{"compound": "underdense amorphous InGaZnO4 of density 4.75 g/cm³", "system": "O atom (bonded to 4 In; 2.59 Å from the defect) at an O vacancy (charge +2; the missing O was bonded to 3 In; nearest metals In at 2.4 Å, In at 2.6 Å, In at 2.9 Å, Zn at 3.1 Å and In at 4.0 Å)", "method": "DFT (r2SCAN)", "remark": "such values missed their lab check; a learned potential made the glass", "nuclear quadrupole coupling constant C_Q of ¹⁷O [MHz]": 3.97, "quadrupole asymmetry parameter η": 0.52}